First-principles data

[DFT (PBEsol)] B2 CoFe(1 1 0) surface in Pm-3m, no. 221, 5.9 Å thick film: surface energy = 2.7 J/m2
[DFT (PBE)] ordered In0.5Ga0.5As0.5Sb0.5 in P3m1, no. 156, Pb substituting for Ga, site fraction 1/9: energy of substitution = 0.7 eV
[r²SCAN+rVV10+SOC] hafnium niobium tin sulfide (HfNbSnS6) in P3m1, no. 156, Ta substituting for Hf, site fraction 1/4: density of states within about 0.4 eV of the Fermi energy = 0.304 states/eV per atom
[DFT (PBE)] strontium palladium oxide (Sr2PdO3) in Immm, no. 71, (1 0 0) slab, 7.2 Å thick film: workfunction = 2.5 eV
[r2SCAN meta-GGA] tetragonal perovskite lead(II) titanate, In substituting for Pb, site fraction 1/6: computed largest gap near E_F = 1.022 eV, computed HOMO-LUMO energy gap ΔE_HL = 0.666 eV
[DFT (PBEsol)] hafnium palladium silicide (HfPdSi) in Pnma, no. 62, (0 0 1) slab, 11.3 Å thick film: workfunction = 4.0 eV
[DFT (PBE)] HfZr3O8 in Immm, neutral O vacancy (site 1 of 3), 24-atom cell: mean outward relaxation of the nearest neighbours around the defect = -0.005 angstrom, largest displacement of a host atom = 0.059 angstrom
[revPBE] intermetallic PdAu, (001) film, thickness ≈ 12 Å, indexed as {111} in the underlying cubic cell (remark: doubtful): density of states within about 0.2 eV of the Fermi energy = 0.774 states/eV per atom
[DFT (PBE)] tantalum tungsten silicide (Ta3WSi2) in C2, no. 5 (remark: doubtful: the average over energy may be far from the value at the Fermi level itself, and can even change the other way): density of states within about 0.4 eV of the Fermi energy = 0.637 states/eV per atom
[DFT-LDA] B2 rhodium aluminide(1 1 0) surface, 10.6 Å thick film: computed E_gap = 0.0 eV
[r²SCAN+rVV10] intermetallic Cu6GaSn in P-6m2, no. 187: formation enthalpy = 0.0 eV atom⁻¹
[r2SCAN meta-GGA] PtPdGeSi(0 1 0) surface in Pmc21, no. 26, 6.1 Å thick film: computed E_gap = 0.0 eV